Calculated properties

Formula & Symmetry & System & Theory & Remark & Result \\
\hline
CaWO4(001)–Ir(111) interface & - & - & r2SCAN+rVV10 & - & interfacial distance 2.28 Å \\
HfCa2GeO6 & No. 14 & - & HSE06 hybrid DFT & - & calculated smallest direct band-gap energy E_g,dir 6.40 eV; calculated band gap including spin-orbit coupling 6.27 eV \\
InP(100)/ZnIn2Se4(100) heterojunction & - & - & r2SCAN+rVV10 with HSE06 band edges & - & barrier height for holes going from the film to the substrate 0.199 eV; barrier height for electrons going from the substrate to the film -0.236 eV \\
VH2(111)/Li3Sb(111) stack & - & - & r2SCAN+rVV10 with HSE06 band edges & this method failed a lab check: a barrier's change between two metals on one substrate & electron Schottky barrier 0.982 eV; hole Schottky barrier 0.0467 eV \\
Fm-3m LiI(100) on F-43m ZnTe(100) & - & - & r2SCAN+rVV10 with HSE06 band edges & - & barrier height for holes going from the film to the substrate -1.67 eV; barrier height for electrons going from the substrate to the film 1.26 eV \\
a-Al2Zr2O7 on top of GaN & - & - & dielectric-dependent PBE0 & a learned potential made the glass & calculated E_g,ins 6.33 eV \\
BaF2(111)/Si(111) heterojunction & - & - & r2SCAN+rVV10 with HSE06 band edges & - & barrier height for holes going from the film to the substrate -6.17 eV \\
InP(110) on top of RbH(110), fit 2 & - & - & r2SCAN+rVV10 & - & work of separation per unit area 1.15 J/m²; shortest nearest-neighbour distance across the interface 1.87 Å; interface dipole Δ 3.23 eV \\
hexagonal GaN(10-10) on top of ZnSiO3(100) & - & - & r2SCAN+rVV10 & - & shortest nearest-neighbour distance across the interface 1.89 Å \\
D023 HfAl3 & I4/mmm & - & revTPSS & - & net magnetic moment μ 0.00 Bohr magnetons per atom \\
Er(10-10) on top of hexagonal BN(0001) & - & - & r2SCAN+rVV10 & this method failed a lab check: work of separation & work of separation per unit area 0.419 J/m² \\
Ir2ErLa & No. 123 & (2 1 2) surface & DFT (PBEsol) & - & surface energy γ 1.37 J/m² \\